First-principles data

compound, space group, case, theory, largest displacement magnitude among host-lattice atoms [Å]
ordered Hf0.75Zr0.25O2, "P-4m2, #115", "neutral F interstitial (F_i), 48-atom cell", DFT-LDA, 0.230
NbTaTiC3, "Pm, #6", "neutral O interstitial (O_i), 24-atom cell", DFT (PBEsol), 0.265
Mg4GeSiO8, "P3m1, #156", "neutral O vacancy (V_O) (site 1 of 4), 28-atom cell", DFT (r2SCAN), 0.216
ordered Ge0.1875Si0.8125, "Cm, #8", "neutral H interstitial (H_i), 32-atom cell", DFT (PBEsol), 0.532